Simulation summary

Calculations on LiMgAlF6 in P-31c, trigonal with r2SCAN yield a density ρ of 3.25 g/cm^3, a signed distance to the hull of all other phases (positive above) of 7 meV atom⁻¹ and a cohesive energy of the solid of 5.07 eV atom⁻¹. With PBE, we obtain for Rb2TlCrSe3 in Ama2, orthorhombic a maximum local magnetic moment of 2.72 μB, a saturation magnetization of 0.00 T and an E(lowest non-FM order) − E(FM) of -43 meV per magnetic atom. With r2SCAN, we obtain for Ni2Al2Si in P-3m1, trigonal a density ρ of 5.13 g/cm^3, a cohesive energy of the solid of 4.83 eV atom⁻¹ and a density of states at the Fermi level of 0.19 per eV per atom. Calculations on Mn2FeBr3Cl3 in Pmn21, orthorhombic with a study of an altermagnet's splitting in HSE06 (with r2SCAN+U's k-mesh correction) (remark: from a coarse k-mesh) yield a mean AM spin splitting at the HSE06 level of 0.062 eV. Calculations on Tl2Te3 (dithallium tritelluride) in C2/c, monoclinic with DD-r2SCANH with spin-orbit coupling yield a DD-r²SCANH direct–fundamental gap difference E_g,dir − E_g of 0.24 eV. With PBE, we obtain for CsBiF6 (cesium hexafluorobismuthate) in Fm-3m, cubic a density ρ of 2.94 g/cm^3. With r2SCAN, we obtain for Ca5PdSn2 in Fmmm, orthorhombic a maximum local magnetic moment of 0.04 μB, a saturation magnetization of 0.03 T, an absolute value of the spin polarization at E_F of 31 % and an E(lowest non-FM order) − E(FM) of 4 meV per magnetic atom. With r2SCAN+rVV10, we obtain for Pb(OH)Br in Pnma a magnetization M of 0.00 μ_B/atom. With r2SCAN+rVV10, we obtain for SrAl2S4 (strontium thioaluminate) in I-4, tetragonal an atomic volume of 23.8 A^3/atom. Calculations on K2MnIrO6 in R3, rhombohedral with r2SCAN yield a density ρ of 5.01 g/cm^3 and a cohesive energy of the solid of 4.41 eV atom⁻¹. Calculations on NaBaI3 in Cm with r2SCAN yield an atomic volume of 44.6 A^3/atom. Calculations on Ra3PtI4 in P63/m, hexagonal with r2SCAN+rVV10 yield a density ρ of 6.89 g/cm^3, a signed distance to the hull of all other phases (positive above) of 80 meV atom⁻¹ and a cohesive energy of the solid of 3.77 eV atom⁻¹. With r2SCAN, we obtain for FeTaO4 (iron(III) tantalate) in C2/m, monoclinic a density ρ of 6.54 g/cm^3, a signed distance to the hull of all other phases (positive above) of 4 meV atom⁻¹ and a cohesive energy of the solid of 6.50 eV atom⁻¹. With PBEsol, we obtain for Y2ZnGe2 in P4/mbm, tetragonal a formation energy per atom of -0.79 eV atom⁻¹. With HSE06, we obtain for In2O2(CN2) in P2/m a calculated band gap of 3.81 eV. With r2SCAN+U, we obtain for Ni2MnO4 in C2/c a density ρ of 5.50 g/cm^3 and a signed distance to the hull of all other phases (positive above) of 179 meV atom⁻¹.